Computed values

Q: What does DFT (r2SCAN) give for a Zn atom (neighbours O at 1.95, 2.02 and 2.05 Å; H at 1.62 Å; nearest metal Zn at 3.09 Å; 1.62 Å from the defect) at two interstitial H from a split H2 (charge 0; as one H on metal and a hydroxyl; the metals nearest to either H are Zn at 1.6 Å, Zn at 2.4 Å, Zn at 2.5 Å, In at 2.6 Å and In at 2.7 Å) in In-Zn-O in the amorphous phase (In:Zn at. ratio 1:5) (remark: such values missed their lab check; a learned potential made the glass; includes a lasting rearrangement of the glass)?
A: The C_Q(⁶⁷Zn) is -23.5 MHz and the asymmetry parameter η of the electric field gradient tensor is 0.85.